{"compound": "MgO:Be (rock salt, 4 Be_Mg in 16 f.u.)", "system": "single SQS, (001) film under +2% biaxial strain, space group P1, pseudocubic axes a ≤ b", "method": "PBEsol", "remark": "the same calculation in PBEsol on the r2SCAN+rVV10 structure missed its lab check", "optical permittivity along a": 3.21, "optical permittivity along b": 3.22, "optical permittivity along c": 3.17}
{"compound": "bare Si(001)-(2×1) surface, biaxial strain −3.0%", "system": "reaction PH3(g) → PH2* + H* (dissociative adsorption) at the two atoms of one dimer (bare Si and bare Si), 2.22 nm² surface cell", "method": "transition-state theory on rev-vdW-DF2//r2SCAN+rVV10", "remark": "r2SCAN+rVV10 missed its lab check on barriers", "log10 of the rate constant of crossing the barrier in s⁻¹ (from the adsorbed state, 800 °C)": 9.4, "log10 of the rate constant of crossing the barrier in s⁻¹ (from the adsorbed state, 1000 °C)": 9.9}
{"compound": "C + As system (two neutral atoms in free space)", "system": "lowest electronic state obtained, classical binary collision, repulsive part of the potential only, arsenic on carbon at rest, incident energy in the lab frame", "method": "scalar-relativistic r2SCAN", "remark": "not checked against measurements", "nuclear stopping cross section (at 724 eV) [eV Å²]": 392, "nuclear stopping cross section (at 2171 eV) [eV Å²]": 643, "nuclear stopping cross section (at 7238 eV) [eV Å²]": 991, "nuclear stopping cross section (at 21713 eV) [eV Å²]": 1250}
{"compound": "α-Al2O3", "space_group": "R-3c", "system": "Ge on Al's site, charge +1", "method": "r2SCAN", "remark": "such values missed their lab check", "initial-state O 1s binding-energy shift from the perfect crystal (mean over 3 atoms 1.8 Å from the defect's centre) [eV]": 1.17, "initial-state O 1s binding-energy shift from the perfect crystal (mean over 3 atoms 2.0 Å from the defect's centre) [eV]": 0.99, "initial-state O 1s binding-energy shift from the perfect crystal (mean over 3 atoms 3.2 Å from the defect's centre) [eV]": 0.40}
{"compound": "splitting of surface-bound SiCl₃OC(CH₃)(CHC(CH₃)(O)) into surface-bound acac and SiCl₃ fragments on the CoSi₂(111) slab terminated by silicon", "system": "acac: acetylacetonate", "method": "harmonic transition-state theory on r2SCAN+rVV10//rev-vdW-DF2", "remark": "the same calculation in rev-vdW-DF2 missed its lab check on barriers; DFT didn't follow the whole path", "log10 of the backward rate constant in s⁻¹ (300 °C, per site at unit coverages)": -6.8, "log10 of the reaction probability per collision from the gas (300 °C)": -7.7}
{"compound": "HfO₂(-111) (monoclinic, fluorinated surface, 18.3 F/nm²)", "system": "reaction HfCl2* + 2 F* → Hf vacancy + HfF2Cl2(g) at a top Hf atom (originally bonded to already come out onto the surface, 6.3 Å from its site, and has 6 F), restructured surface, 1.31 nm² supercell", "method": "RPBE//r2SCAN+rVV10", "remark": "not checked against measurements; the surface has many rebuilt forms, and lower ones may exist; the surface is metastable, as it has a lower form", "desorption energy of the etch product [eV]": 0.85}
{"compound": "bond scission of adsorbed CH₂OH that gives CH₂* and OH* on the Si-terminated (10-12) surface of NbSi₂", "method": "optB88-vdW//rev-vdW-DF2", "remark": "not checked against measurements", "reaction energy (each species adsorbed separately) [eV]": -1.43}
{"compound": "organosilica glass (SiCOH) with Si:CH3 = 3:2 (model composition Si₂₇C₁₈O₄₅H₅₄)", "system": "reaction Si-CH3 + HBr → Si-Br + CH4 of one molecule with one Si-CH3 bond, one bond chosen as representative, 1.84 Å long, coordination 3 O + 1 C at the attacked Si and 3 H + 1 Si at the leaving C, angles to the bond at that C 110°, 112°, 112°", "method": "transition-state theory on r2SCAN+rVV10", "remark": "not checked against measurements; the glass is a bond-switching model; no tunnelling or back reaction", "log10 of the prefactor in s⁻¹ (including the zero-point term, 25 °C)": 11.9, "log10 of the rate constant in s⁻¹ (once the molecule is beside the bond, 400 °C)": -1.3, "log10 of the rate per bond in s⁻¹ (in equilibrium with the gas at 1 bar, 400 °C)": -5.6, "log10 of the prefactor in s⁻¹ (including the zero-point term, 400 °C)": 12.0, "log10 of the rate constant in s⁻¹ (once the molecule is beside the bond, 900 °C)": 4.4, "log10 of the rate per bond in s⁻¹ (in equilibrium with the gas at 1 bar, 900 °C)": -0.8}